Calculated properties

Task: estimate the MEAM (force field) result for the (111) facet of L12 VPd3 (slab thickness = 11.1 Å).
Answer: surface energy 1.84 J/m2

Q: What does HSE give for the (010) facet of Mg2HgSe3 (Cc) (slab thickness = 6.4 Å)?
A: The ionization potential is 6.49 eV.

Q: What does TASK give for the (100) facet of Au8Sn (I4/mmm) (slab thickness = 8.8 Å)?
A: The calculated band gap is 0.00 eV.

Task: estimate the LDA result for the (010) facet of MgGa5 (C2/m) (slab thickness = 8.0 Å).
Answer: work function 4.22 eV